An O atom (bonded to 1 Ga and 2 Zn; 3.00 Å from the defect) at an O vacancy holding two H (charge 0; as two H on metals; the missing O was bonded to 2 Ga and 1 Zn; nearest metals Ga at 1.8 Å, Zn at 2.0 Å, Zn at 3.0 Å, Zn at 3.1 Å and Ga at 3.2 Å) in amorphous Ga-Zn mixed oxide with a molar Ga-to-Zn ratio of 1:1 was studied in LAK on r²SCAN geometries (remark: such values missed their lab check; a learned potential made the glass; includes a lasting rearrangement of the glass), where its electric quadrupole coupling constant C_Q of the O-17 nucleus equals 5.17 MHz.
Within LAK on r²SCAN geometries, an O atom (bonded to 3 Ga; 3.16 Å from the defect) at interstitial H (charge -1; as a hydroxyl; nearest metals Ga at 2.5 Å, Zn at 2.6 Å, Ga at 2.7 Å, Zn at 2.7 Å and Zn at 2.9 Å) in amorphous Ga-Zn mixed oxide with a molar Ga-to-Zn ratio of 2:1 (remark: such values missed their lab check; a learned potential made the glass; metals trap two of the electrons; includes a lasting rearrangement of the glass) is found to have an electric quadrupole coupling constant C_Q of the O-17 nucleus of 5.32 MHz.
Within r²SCAN, an O atom (bonded to 2 Ga and 1 Zn; 3.01 Å from the defect) at an O vacancy holding one H (charge +1; as H on metal; the missing O was bonded to 1 In, 1 Ga and 2 Zn; nearest metals In at 2.0 Å, Zn at 2.1 Å, Zn at 2.3 Å, Ga at 2.5 Å and In at 3.6 Å) in a-InGaZnO (In:Ga:Zn = 3:2:1) (remark: such values missed their lab check; a learned potential made the glass; includes a lasting rearrangement of the glass) is found to have an electric quadrupole coupling constant C_Q of the O-17 nucleus of 6.00 MHz and a η$_Q$ of 0.15.
An O atom (bonded to 2 In, 1 Ga and 1 Zn at 1.83 to 2.22 Å) in amorphous In-Ga-Zn oxide (In:Ga:Zn = 2:3:1) (defect-free, quenched sample 8) was studied in r²SCAN with semicore states (remark: such values missed their lab check; a learned potential made the glass; the sign means little, as η is near 1), where its electric quadrupole coupling constant C_Q of the O-17 nucleus equals 2.40 MHz.
Within r²SCAN with semicore states, an O atom (bonded to 1 In and 2 Ga at 1.81 to 2.28 Å) in amorphous In-Ga oxide (In:Ga = 1:5) (defect-free, quenched sample 3) (remark: such values missed their lab check; a learned potential made the glass; the sign means little, as η is near 1) is found to have an electric quadrupole coupling constant C_Q of the O-17 nucleus of 5.40 MHz.
Within HSE06 on r²SCAN geometries, an O atom (bonded to 3 Ga; 2.45 Å from the defect) (the lower in coupling of 2 such) at interstitial H (charge -1; as a hydroxyl; nearest metals Ga at 2.5 Å, Ga at 2.6 Å, Ga at 3.1 Å, Ga at 3.1 Å and Ga at 3.2 Å) in Ga$_2$O$_3$ (amorphous) (remark: such values missed their lab check; a learned potential made the glass; metals trap two of the electrons; includes a lasting rearrangement of the glass) is found to have an electric quadrupole coupling constant C_Q of the O-17 nucleus of 6.31 MHz.
An O atom (bonded to 2 Ga and 2 Zn; 3.22 Å from the defect) at an O vacancy (charge +2; the missing O was bonded to 3 Ga; nearest metals Ga at 1.6 Å, Ga at 2.2 Å, Ga at 2.6 Å, Ga at 3.3 Å and Ga at 3.4 Å) in amorphous Ga-Zn mixed oxide with a molar Ga-to-Zn ratio of 5:1 was studied in LAK on r²SCAN geometries (remark: such values missed their lab check; a learned potential made the glass; includes a lasting rearrangement of the glass), where its electric quadrupole coupling constant C_Q of the O-17 nucleus equals 2.42 MHz.
An O atom (bonded to 2 In, 1 Ga and 1 Zn; 3.47 Å from the defect) at an O vacancy holding one H (charge -1; as H on metal; the missing O was bonded to 2 Ga; nearest metals Ga at 1.9 Å, Ga at 2.3 Å, Zn at 2.6 Å, Ga at 2.9 Å and Zn at 3.0 Å) in a-InGaZnO (In:Ga:Zn = 1:4:1) was studied in LAK on r²SCAN geometries (remark: such values missed their lab check; a learned potential made the glass; metals trap two of the electrons, and in HSE06 such forms are almost never as stable as charge +1), where its electric quadrupole coupling constant C_Q of the O-17 nucleus equals -3.21 MHz.
Within LAK on r²SCAN geometries, an O atom (bonded to 1 In and 2 Ga at 1.79 to 2.16 Å) in amorphous In-Ga oxide (In:Ga = 1:1) (defect-free, quenched sample 8) (remark: such values missed their lab check; a learned potential made the glass) is found to have an electric quadrupole coupling constant C_Q of the O-17 nucleus of 5.39 MHz.
Within r²SCAN, an O atom (bonded to 2 In and 1 Zn; 3.63 Å from the defect) at an O vacancy holding one H (charge +1; as H on metal; the missing O was bonded to 3 In; nearest metals In at 1.9 Å, In at 2.3 Å, In at 2.6 Å, Zn at 3.3 Å and Zn at 3.3 Å) in amorphous In-Zn mixed oxide with a molar In-to-Zn ratio of 1:1 (remark: such values missed their lab check; a learned potential made the glass; includes a lasting rearrangement of the glass) is found to have an electric quadrupole coupling constant C_Q of the O-17 nucleus of 3.58 MHz and a η$_Q$ of 0.13.
An O atom (bonded to 4 In; 3.75 Å from the defect) at an O vacancy (charge 0; the missing O was bonded to 3 In; nearest metals In at 1.8 Å, In at 2.0 Å, In at 2.6 Å, In at 3.5 Å and In at 3.8 Å) in amorphous In2O3 was studied in HSE06 on r²SCAN geometries (remark: such values missed their lab check; a learned potential made the glass; the structure isn't a minimum in HSE06), where its electric quadrupole coupling constant C_Q of the O-17 nucleus equals 3.93 MHz.
An O atom (bonded to 1 Ga and 3 Zn; 2.54 Å from the defect) at an O vacancy (charge 0; the missing O was bonded to 3 Ga; nearest metals Ga at 1.6 Å, Ga at 2.5 Å, Zn at 2.6 Å, Ga at 2.6 Å and Ga at 3.3 Å) in a-InGaZnO (In:Ga:Zn = 1:3:2) was studied in HSE06 on r²SCAN geometries (remark: such values missed their lab check; a learned potential made the glass), where its electric quadrupole coupling constant C_Q of the O-17 nucleus equals -3.99 MHz.
An O atom (bonded to 3 In and 1 Zn at 2.10 to 2.22 Å) in amorphous In-Zn oxide (In:Zn = 2:1) (defect-free, quenched sample 3) was studied in r²SCAN with semicore states (remark: such values missed their lab check; a learned potential made the glass), where its electric quadrupole coupling constant C_Q of the O-17 nucleus equals -2.34 MHz.
Within LAK on r²SCAN geometries, an O atom (bonded to 1 In, 1 Ga and 1 Zn; 3.61 Å from the defect) at an O vacancy with two H 3.6 and 3.9 Å away (charge +2; as one H on metal and a hydroxyl; the missing O was bonded to 1 In and 3 Zn; the metals nearest to the vacant site are Zn at 1.7 Å, Zn at 2.2 Å, Zn at 2.2 Å, In at 2.5 Å and Zn at 3.0 Å) in a-InGaZnO (In:Ga:Zn = 2:1:3) (remark: such values missed their lab check; a learned potential made the glass) is found to have an electric quadrupole coupling constant C_Q of the O-17 nucleus of 4.00 MHz.
An O atom (bonded to 2 In and 2 Zn; 2.93 Å from the defect) at an O vacancy (charge 0; the missing O was bonded to 2 In and 1 Zn; nearest metals In at 1.8 Å, Zn at 2.0 Å, In at 2.1 Å, In at 3.5 Å and Ga at 3.5 Å) in a-InGaZnO (In:Ga:Zn = 4:2:3) was studied in HSE06 on r²SCAN geometries (remark: such values missed their lab check; a learned potential made the glass), where its electric quadrupole coupling constant C_Q of the O-17 nucleus equals -1.44 MHz.
Within LAK on r²SCAN geometries, an O atom (bonded to 2 In, 1 Ga and 1 Zn; 3.11 Å from the defect) at an O vacancy (charge +2; the missing O was bonded to 2 In and 1 Ga; nearest metals In at 2.0 Å, Ga at 2.1 Å, In at 2.7 Å, Zn at 3.1 Å and Ga at 3.1 Å) in amorphous In-Ga-Zn oxide (In:Ga:Zn = 4:1:1) (remark: such values missed their lab check; a learned potential made the glass) is found to have an electric quadrupole coupling constant C_Q of the O-17 nucleus of 1.70 MHz.
An O atom (bonded to 4 In at 2.09 to 2.39 Å) in a-InGaZnO (In:Ga:Zn = 10:1:1) (quenched, defect-free, sample ID 7) was studied in r²SCAN with semicore states (remark: such values missed their lab check; a learned potential made the glass), where its electric quadrupole coupling constant C_Q of the O-17 nucleus equals -1.86 MHz.
Within r²SCAN with semicore states, an O atom (bonded to 2 In, 1 Ga and 1 Zn at 1.97 to 2.40 Å) in a-InGaZnO (In:Ga:Zn = 2:1:2) (quenched, defect-free, sample ID 5) (remark: such values missed their lab check; a learned potential made the glass) is found to have an electric quadrupole coupling constant C_Q of the O-17 nucleus of 2.47 MHz.
Within LAK on r²SCAN geometries, an O atom (neighbours Ga at 1.81 Å (which has 3 O), Ga at 1.88 Å (4 O), Zn at 1.98 Å (4 O); 2.61 Å from the defect) at an O vacancy holding two H (charge 0; as two H on metals; the missing O was bonded to 2 Ga and 1 Zn; nearest metals Ga at 1.8 Å, Ga at 1.9 Å, Zn at 2.5 Å, Ga at 2.6 Å and Zn at 3.2 Å) in a-InGaZnO (In:Ga:Zn = 1:3:6) (remark: such values missed their lab check; a learned potential made the glass) is found to have an electric quadrupole coupling constant C_Q of the O-17 nucleus of 4.67 MHz and a η$_Q$ of 0.31.
An O atom (bonded to 1 In and 2 Ga at 1.82 to 2.16 Å) in amorphous In-Ga mixed oxide with a molar In-to-Ga ratio of 2:1 (quenched, defect-free, sample ID 5) was studied in r²SCAN with semicore states (remark: such values missed their lab check; a learned potential made the glass), where its electric quadrupole coupling constant C_Q of the O-17 nucleus equals 5.58 MHz.
Within r²SCAN, an O atom (bonded to 3 In and 1 Zn; 3.92 Å from the defect) at two interstitial H from a split H2 (charge 0; as one H on metal and a hydroxyl; the metals nearest to either H are In at 1.8 Å, Zn at 2.3 Å, Zn at 2.4 Å, In at 2.8 Å and In at 2.8 Å) in amorphous In-Zn mixed oxide with a molar In-to-Zn ratio of 5:1 (remark: such values missed their lab check; a learned potential made the glass) is found to have an electric quadrupole coupling constant C_Q of the O-17 nucleus of -2.08 MHz and a η$_Q$ of 0.63.
Within r²SCAN, an O atom (bonded to 1 In and 3 Zn; 3.62 Å from the defect) at an O vacancy holding one H (charge -1; as H on metal; the missing O was bonded to 4 Zn; nearest metals Zn at 1.6 Å, Zn at 1.6 Å, Zn at 1.8 Å, Zn at 2.1 Å and Zn at 3.3 Å) in amorphous In-Zn mixed oxide with a molar In-to-Zn ratio of 1:2 (remark: such values missed their lab check; a learned potential made the glass; it may ionize in a larger cell; metals trap two of the electrons, and in HSE06 such forms are almost never as stable as charge +1) is found to have an electric quadrupole coupling constant C_Q of the O-17 nucleus of 2.96 MHz and a η$_Q$ of 0.81.
Within LAK on r²SCAN geometries, an O atom (bonded to 1 In and 2 Ga; 2.82 Å from the defect) at interstitial H (charge -1; as H on metal; nearest metals Ga at 1.6 Å, In at 2.5 Å, Ga at 2.7 Å, Ga at 2.8 Å and In at 3.5 Å) in amorphous In-Ga mixed oxide with a molar In-to-Ga ratio of 1:2 (remark: such values missed their lab check; a learned potential made the glass; usually not the lowest form at this charge; includes a lasting rearrangement of the glass) is found to have an electric quadrupole coupling constant C_Q of the O-17 nucleus of 4.77 MHz.
An O atom (bonded to 3 In and 1 Zn; 3.19 Å from the defect) at an O vacancy (charge 0; the missing O was bonded to 2 In and 2 Zn; nearest metals In at 1.8 Å, In at 1.9 Å, Zn at 2.0 Å, Zn at 2.6 Å and Ga at 3.7 Å) in a-InGaZnO (In:Ga:Zn = 5:1:6) was studied in HSE06 on r²SCAN geometries (remark: such values missed their lab check; a learned potential made the glass), where its electric quadrupole coupling constant C_Q of the O-17 nucleus equals -1.52 MHz.
Within HSE06 on r²SCAN geometries, an O atom (bonded to 2 In, 1 Ga and 1 Zn; 2.69 Å from the defect) at an O vacancy holding one H (charge -1; as H on metal; the missing O was bonded to 1 In, 1 Ga and 1 Zn; nearest metals In at 1.6 Å, Zn at 1.9 Å, Ga at 2.1 Å, Ga at 3.1 Å and Ga at 3.3 Å) in a-InGaZnO (In:Ga:Zn = 1:2:1) (remark: such values missed their lab check; a learned potential made the glass; it may ionize in a larger cell; metals trap two of the electrons, and in HSE06 such forms are almost never as stable as charge +1; includes a lasting rearrangement of the glass) is found to have an electric quadrupole coupling constant C_Q of the O-17 nucleus of 5.33 MHz.
An O atom (bonded to 2 Ga and 1 Zn; 3.75 Å from the defect) at an O vacancy (charge +2; the missing O was bonded to 1 Ga and 3 Zn; nearest metals Ga at 2.0 Å, Zn at 2.1 Å, Zn at 2.6 Å, Zn at 2.7 Å and Ga at 3.2 Å) in amorphous Ga-Zn mixed oxide with a molar Ga-to-Zn ratio of 1:5 was studied in LAK on r²SCAN geometries (remark: such values missed their lab check; a learned potential made the glass), where its electric quadrupole coupling constant C_Q of the O-17 nucleus equals 4.77 MHz.
An O atom (bonded to 2 In and 1 Zn; to 3 In and 1 Zn without the defect; 3.06 Å from the defect) at interstitial H (charge -1; as a hydroxyl; nearest metals In at 2.5 Å, In at 2.6 Å, In at 2.6 Å, Ga at 2.7 Å and Zn at 3.0 Å) in amorphous In-Ga-Zn oxide (In:Ga:Zn = 5:1:3) was studied in LAK on r²SCAN geometries (remark: such values missed their lab check; a learned potential made the glass; it may ionize in a larger cell; metals trap two of the electrons, and in HSE06 such forms are almost never as stable as charge +1; the sign means little, as η is near 1), where its electric quadrupole coupling constant C_Q of the O-17 nucleus equals -2.26 MHz.
An O atom (bonded to 2 In and 2 Ga; 3.98 Å from the defect) at interstitial H (charge -1; as H on metal; nearest metals In at 1.9 Å, In at 2.0 Å, Zn at 2.7 Å, Ga at 2.9 Å and In at 3.4 Å) in a-InGaZnO (In:Ga:Zn = 3:1:1) was studied in HSE06 on r²SCAN geometries (remark: such values missed their lab check; a learned potential made the glass; usually not the lowest form at this charge), where its electric quadrupole coupling constant C_Q of the O-17 nucleus equals 2.39 MHz.
An O atom (bonded to 2 In and 2 Zn; 3.88 Å from the defect) at an O vacancy (charge +2; the missing O was bonded to 1 In and 3 Zn; nearest metals Zn at 2.1 Å, Zn at 2.1 Å, In at 2.5 Å, Zn at 2.8 Å and In at 3.3 Å) in amorphous In-Zn mixed oxide with a molar In-to-Zn ratio of 1:3 was studied in HSE06 on r²SCAN geometries (remark: such values missed their lab check; a learned potential made the glass), where its electric quadrupole coupling constant C_Q of the O-17 nucleus equals 0.77 MHz.
An O atom (bonded to 2 In and 1 Ga; 3.06 Å from the defect) at interstitial H (charge +1; as a hydroxyl; nearest metals In at 2.7 Å, Zn at 2.9 Å, In at 3.0 Å, Zn at 3.0 Å and In at 3.0 Å) in a-InGaZnO (In:Ga:Zn = 2:2:1) was studied in HSE06 on r²SCAN geometries (remark: such values missed their lab check; a learned potential made the glass; includes a lasting rearrangement of the glass), where its electric quadrupole coupling constant C_Q of the O-17 nucleus equals 5.22 MHz.
An O atom (bonded to 1 In and 3 Zn; 2.73 Å from the defect) (the higher in coupling of 2 such) at interstitial H (charge -1; as H on metal; nearest metals Zn at 1.6 Å, Zn at 1.9 Å, Zn at 2.1 Å, Zn at 3.0 Å and Zn at 3.1 Å) in amorphous In-Zn mixed oxide with a molar In-to-Zn ratio of 1:5 was studied in LAK on r²SCAN geometries (remark: such values missed their lab check; a learned potential made the glass; usually not the lowest form at this charge), where its electric quadrupole coupling constant C_Q of the O-17 nucleus equals 3.00 MHz.
An O atom (bonded to 3 In and 1 Zn; 3.67 Å from the defect) at interstitial H (charge +1; as a hydroxyl; nearest metals In at 2.7 Å, In at 2.8 Å, Zn at 2.9 Å, Zn at 2.9 Å and Ga at 3.1 Å) in a-InGaZnO (In:Ga:Zn = 1:1:2) was studied in r²SCAN (remark: such values missed their lab check; a learned potential made the glass), where its electric quadrupole coupling constant C_Q of the O-17 nucleus equals -2.14 MHz and its η$_Q$ equals 0.50.